First-principles data

AlGaN2 (P3m1), 1 + 1 superlattice | GGA-PBEsol | calculated density: 4.741 g/cm^3 | mean NN distance: 1.909 Å | lattice parameter a: 3.146 Å | unit cell dimension c: 5.096 Å | average nearest-neighbor distance around Ga (CN = 4): 1.940 Å | average nearest-neighbor distance around Al (CN = 4): 1.904 Å
Ti2TaVMo2 (Imm2), 1 + 1 superlattice | PET-OMAD-S (machine-learned potential) | ΔE_f: 0.11 eV atom⁻¹
FeCoPt2B4 (Pm, monoclinic) | r²SCAN | D(E) averaged from about 0.4 eV below to about 0.4 eV above E_F: 0.267 states/eV per atom
BaSrCl4 (Pmmn), 2 + 2 superlattice | PET-MAD-S 1.6 (machine-learned potential) | ΔE_f: -2.92 eV atom⁻¹
BiSbSeTe2, sheet, two layers, parallel, Te over Se | PBEsol+D3 (remark: doubtful) | electron affinity: 4.31 eV
InS (indium(II) sulfide), 2D form, bilayer, 180° twist, S on top of S | HSE | VBM depth below vacuum: 6.71 eV
GeSSe, sheet, two layers, parallel, Se over Se | PBE+D3(BJ) | lattice parameter a: 3.510 Å | mean NN distance: 2.480 Å | distance between the outermost atomic planes: 8.743 Å | center-to-center interlayer distance: 5.837 Å
CoPt (P4/mmm, tetragonal), (3+3) SL | PET-OMat-S (machine-learned potential) | volume: 13.4 A^3/atom
Mg4ZnCdAs4 (P-4m2), 2 + 2 superlattice | GGA-PBE | volume: 21.1 A^3/atom
Ti2AlBi (Pmma, orthorhombic) | GGA-PBEsol | D(E) averaged from about 0.4 eV below to about 0.4 eV above E_F: 0.893 states/eV per atom
CaLa (P4/mmm, tetragonal), (1+1) SL | GGA-PBEsol | calculated density: 4.019 g/cm^3 | mean NN distance: 3.607 Å | lattice parameter a: 3.607 Å | unit cell dimension c: 5.682 Å | average nearest-neighbor distance around Ca (CN = 12): 3.748 Å | average nearest-neighbor distance around La (CN = 12): 3.748 Å
ordered AlSb0.5As0.5 (P-4m2, tetragonal), (1+1) SL | PET-OMAD-S+D3(BJ) (machine-learned potential) | volume: 25.1 A^3/atom
CuI (copper monoiodide), 2D form, bilayer, 180° twist, I above a hollow site | PBEsol+D3(BJ)+SOC | electron affinity: 2.90 eV
InGaNAs (P3m1, trigonal) | GGA-PBE | computed E_gap: 0.00 eV
GaBP2O8 (P-4, tetragonal), (1+1) SL | GGA-PBEsol | bulk elastic modulus: 39 GPa
wurtzite gallium mononitride (P63mc, hexagonal) | GW (G0W0@PBE) | computed E_gap: 3.12 eV; vs observed: band gap 3.39 eV (2H, 300 K)
FeI2, sheet | DFT-LDA | magnetic moment: 1.33 μ_B/atom
CoNiCu2Al4 (P4/mmm, tetragonal), (1+1) SL | GGA-PBE | D(E) averaged from about 0.4 eV below to about 0.4 eV above E_F: 0.308 states/eV per atom | degree of spin polarisation around E_F: -1.58 % | largest local spin magnetic moment μ_spin: 0.541 Bohr magnetons
R-phase bismuth iron oxide | GGA-PBE (remark: not the ground state) | ΔE_f: -1.13 eV atom⁻¹
Ta2NbC3 (P-62m) | GGA-PBEsol | ΔE_f: -0.24 eV atom⁻¹
AuPd2 (P-3m1, trigonal) | GGA-PBEsol | ΔE_f: -0.03 eV atom⁻¹
SnPbSi4Ge6 (Pmm2), 1 + 1 superlattice | DFT-LDA | shear modulus (VRH average): 50.40 GPa | Hill Young's modulus E_H: 122.7 GPa | isotropic Poisson ratio (VRH): 0.218 | longitudinal sound speed in the polycrystalline material: 5.128 km/s | polycrystalline shear wave velocity: 3.080 km/s | Debye characteristic temperature from elastic data: 357.9 K
ZrS2, sheet | DFT-LDA | electron affinity: 5.53 eV
CdSiN2 (P3m1) | GGA-PBEsol | calculated density: 5.808 g/cm^3 | mean NN distance: 1.831 Å | lattice parameter a: 3.115 Å | unit cell dimension c: 5.734 Å | mean nearest-neighbor distance d_NN(Si): 1.631 Å
ZnCdC2O6 (R32, rhombohedral), (2+2) SL | GGA-PBEsol | calculated density: 4.774 g/cm^3 | mean NN distance: 1.470 Å | lattice parameter a: 4.790 Å | unit cell dimension c: 31.28 Å | average nearest-neighbor distance around Cd (CN = 6): 2.289 Å | average nearest-neighbor distance around Zn (CN = 6): 2.113 Å
MgCl2 (anhydrous magnesium chloride), 2D form | PET-OMat-S+D3(BJ) (machine-learned potential) | ΔE_f: -2.11 eV atom⁻¹
GaAlO3 (Cm) | SevenNet-0 (machine-learned potential) | volume: 10.3 A^3/atom
PtPdGe2 (Pmc21, orthorhombic) | GGA-PBEsol (remark: doubtful: it includes the strain energy of another functional's geometry) | ΔE_f: -0.51 eV atom⁻¹
HfGeZr2O8 (P1, triclinic), (1+1) SL | r²SCAN (remark: doubtful: it includes the strain energy of another functional's geometry) | ΔE_f: -3.30 eV atom⁻¹
MgZnSnSiO6 (R3, rhombohedral), (2+2) SL | MACE-MPA-0 (machine-learned potential) | volume: 10.1 A^3/atom
HfMgZn4 (Pmma, orthorhombic), (2+2) SL | PET-MAD-S 1.6 (machine-learned potential) | ΔE_f: -0.23 eV atom⁻¹
AgCuNiSn (Pm, monoclinic), (2+2) SL | r²SCAN (remark: doubtful: it includes the strain energy of another functional's geometry) | ΔE_f: 0.10 eV atom⁻¹